BiSbSeTe2, substitutional Sn impurity at the Sb site in a sheet, substitution level 1/4 | LAK (remark: doubtful) | CBM depth below vacuum 4.69 eV
HfSnGe2O8 [Cmm2], neutral H interstitial, 24-atom cell, from the pure elements | LAK (remark: doubtful: it includes the strain energy of another functional's geometry) | formation energy 2.04 eV
RuB2, (100) film, about 7 Å thick | r²SCAN+rVV10 | WF 4.96 eV
tetragonal Pb3S2Se (110) [I4/mmm], 9.0 Å thick film | PBEsol | ionization energy 4.42 eV